When AlNi₄CuP [P4/mmm] is calculated with r²SCAN+rVV10, the density of electronic states g(E) within roughly 0.2 eV on either side of the Fermi level is 0.466 states/eV per atom. When WMoRu3Ag3 [Amm2] is calculated with LDA, the density of electronic states g(E) within roughly 0.2 eV on either side of the Fermi level is 0.628 states/eV per atom. When IrRhZnGa [F-43m] is calculated with MN12-L, the density of electronic states g(E) within roughly 0.2 eV on either side of the Fermi level is 0.232 states/eV per atom and the mean Fermi velocity ⟨vF⟩ is 9.693 10⁵ m/s. We ran SCAN+rVV10 on Cd₄Au [I4/mmm] and found that its density of electronic states g(E) within roughly 0.2 eV on either side of the Fermi level is 0.260 states/eV per atom. When Cu₂Mg₃Sr [P6/mmm] (cell parameters taken from SrMg₃Ag₂) is calculated with rev-vdW-DF2, the density of electronic states g(E) within roughly 0.2 eV on either side of the Fermi level is 0.521 states/eV per atom. We ran PBEsol on AlIn₂NAs₂ [P3m1] and found that its density of electronic states g(E) within roughly 0.2 eV on either side of the Fermi level is 0.121 states/eV per atom, its isotropic shear modulus μ (Hill approximation) is 30.21 GPa, its Hill Young's modulus EH is 79.82 GPa, its C11 is 116.5 GPa, its C12 is 52.31 GPa and its C13 is 47.18 GPa. We ran rSCAN on ZrTe [P6̄m2] ((101̄0) in-plane biaxial strain of +1.6%) and found that its density of electronic states g(E) within roughly 0.2 eV on either side of the Fermi level is 0.137 states/eV per atom, its energy relative to the unstrained structure is 6.471 meV/atom and its average in-plane normal stress (+ tensile, − compressive) is 2.762 GPa. When Al₃Ag₄ [Immm] is calculated with WC, the density of electronic states g(E) within roughly 0.2 eV on either side of the Fermi level is 0.266 states/eV per atom. When ordered Mg₀.₅Zn₀.₅Hf [P4mm] is calculated with HSEsol+SOC, the density of electronic states g(E) within roughly 0.2 eV on either side of the Fermi level is 0.443 states/eV per atom and the mean Fermi velocity ⟨vF⟩ is 5.477 10⁵ m/s. We ran HSE06 on NiIr₄ [R3̄m] ((0001) in-plane biaxial strain of -2%) and found that its density of electronic states g(E) within roughly 0.2 eV on either side of the Fermi level is 0.719 states/eV per atom, its energy relative to the unstrained structure is 28.49 meV/atom and its average in-plane normal stress (+ tensile, − compressive) is -18.13 GPa. When Ag₅MgSr [I4̄m2] is calculated with PBEsol, the density of electronic states g(E) within roughly 0.2 eV on either side of the Fermi level is 0.395 states/eV per atom, the isotropic shear modulus μ (Hill approximation) is 25.60 GPa, the Hill Young's modulus EH is 68.63 GPa, the C11 is 104.1 GPa, the C12 is 67.50 GPa and the C13 is 43.10 GPa. We ran OFR2 on Pb4Si3C [P3m1] and found that its density of electronic states g(E) within roughly 0.2 eV on either side of the Fermi level is 0.251 states/eV per atom.